First-principles data

amorphous InGaZnO4 of low density (4.75 g/cm³), O atom (neighbours Ga at 1.86 Å (which has 4 O), In at 2.11 Å (5 O), In at 2.14 Å (4 O)), defect-free, quenched sample 7, 1 eV broadening, energy scale calibrated to ZnO's measured peak | r2SCAN with a full core hole (remark: such values missed their lab check; a learned potential made the glass) | onset energy of the oxygen K-edge NEXAFS spectrum at the 0.25 Mb level: 531.86 eV | centre of gravity of the oxygen K-edge X-ray absorption spectrum over 528–548 eV: 538.10 eV | X-ray absorption peak energy Ep (O K edge, 1st of 2 peaks): 533.7 eV | absorption peak position E_peak at the O K edge (peak 2 of 2): 537.1 eV